HSE gives AcOH (F-43m) a calculated E$_g$ (direct) of 5.082 eV. HSE gives a (110) film of CsH2N (about 10 Å thick (on the ordered crystal's own axes)) a calculated E$_g$ (direct) of 2.759 eV. GW (G0W0@r²SCAN) gives the (100) face of GaAlSb$_2$ (Pmn2$_1$) (8.7 Å thick film) a calculated E$_g$ (direct) of 2.226 eV. HSE gives the (100) face of Ca$_2$B$_2$SiO$_7$ (P$\bar{4}$2$_1$m) (7.1 Å thick film) a calculated E$_g$ (direct) of 5.953 eV. HSE predicts that the (100) surface of CsRb4Br5 (I4/mmm) (9.8 Å film) has a calculated E$_g$ (direct) of 4.794 eV. GGA-PBEsol gives Sr$_3$SSe$_2$ (P$\bar{3}$m1) a calculated E$_g$ (direct) of 2.611 eV. HSE predicts that the (100) face of FrCuO$_2$ (Cmcm) (5.5 Å thick film) has a calculated E$_g$ (direct) of 3.374 eV. mBEEF gives the (010) face of InAl$_3$P$_4$ (Cm) (9.8 Å thick film) a calculated E$_g$ (direct) of 2.383 eV.